(10$\bar{1}$1) Li$_{24}$CuZn$_{7}$P$_{4}$ surface in P3m1 by r2SCAN meta-GGA => specific surface energy 0.72 J/m2
(1 1 0) Ba$_{2}$MoO$_{5}$ surface in Pna2$_{1}$ by r2SCAN meta-GGA => specific surface energy 0.48 J/m2